Simulation summary

With transition-state theory on r2SCAN+rVV10, we obtain for the reaction [C2H3O2]* + Ru(EtCp)(dmpd) → dmpd* + [C2H3O2]Ru(EtCp)* (Ru(EtCp)(dmpd) = (2,4-dimethylpentadienyl)(ethylcyclopentadienyl)ruthenium) at a full inhibitor layer of acetic acid (bound by AcOH → C2H3O2* + ½ H2; 7.6 per nm²), less one molecule per cell, on bare ruthenium(0001) (supercell area 1.57 nm², p_gas = 10 Pa) (remark: not checked against measurements; from a constrained structure, not a true saddle; with estimated vibrations) a log10 of the prefactor of the reaction from the adsorbed state in s⁻¹ (250 °C) of 14.0 and a log10 of the rate constant of the reaction from the adsorbed state in s⁻¹ (250 °C) of -29.8.
Calculations on the reaction [C6H13S]* + Ru(EtCp)2 → EtCp* + [C6H13S]Ru(EtCp) (Ru(EtCp)2 = bis(ethylcyclopentadienyl)ruthenium) at a full inhibitor layer of hexanethiol (bound by HexSH → C6H13S* + ½ H2; 5.6 per nm²), less one molecule per cell, on clean TiN (100) facet (supercell area 1.78 nm², p_gas = 10 Pa) with transition-state theory on r2SCAN+rVV10 (remark: not checked against measurements; from a constrained structure, not a true saddle; with estimated vibrations) yield a log10 of the prefactor of the reaction from the adsorbed state in s⁻¹ (250 °C) of 13.5 and a log10 of the rate constant of the reaction from the adsorbed state in s⁻¹ (250 °C) of -43.8.
With transition-state theory on r2SCAN+rVV10, we obtain for the reaction [C4H12NSi]* + Ru(C6H6)(chd) → [C4H12NSi]Ru(C6H6)* + chd (Ru(C6H6)(chd) = (benzene)(1,3-cyclohexadiene)ruthenium) at a full inhibitor layer of bis(dimethylamino)dimethylsilane (bound by SiMe2(NMe2)2 + H* → SiC4H12N* + C2H7N; 2.1 per nm²), less one molecule per cell, on a-SiO₂ slab with 4.1 surface OH per nm² (supercell area 1.45 nm², p_gas = 10 Pa) (remark: not checked against measurements; a spectator ligand has slipped on or left its metal; an unconfirmed saddle; one patch of a glass that a learned potential made; the reference layer relaxed to a lower form; the slab has a lower form; with estimated vibrations) a log10 of the prefactor of the reaction from the adsorbed state in s⁻¹ (250 °C) of 12.5 and a log10 of the rate constant of the reaction from the adsorbed state in s⁻¹ (250 °C) of -12.4.
With transition-state theory on r2SCAN+rVV10, we obtain for the reaction Mo(MeCp)(CO)2(NO) → Mo(MeCp)(CO)(NO)* + CO* (Mo(MeCp)(CO)2(NO) = dicarbonyl(methylcyclopentadienyl)(nitrosyl)molybdenum) at a full inhibitor layer of acetic acid (bound by AcOH → C2H3O2* + ½ H2; 7.4 per nm²), less one molecule per cell, on bare W(110) (1.48 nm² cell, gas at 10 Pa) (remark: not checked against measurements; from a constrained structure, not a true saddle; other bonds change too; the inhibitors move aside, over an unknown barrier; the top may be a constrained point on the way into the layer; with estimated vibrations) a log10 of the prefactor of the reaction from the adsorbed state in s⁻¹ (250 °C) of 8.9 and a log10 of the rate constant of the reaction from the adsorbed state in s⁻¹ (250 °C) of -13.7.